Al4GaAs2Sb3 [Cm] / r²SCAN / average volume per atom 26.7 Å³ per atom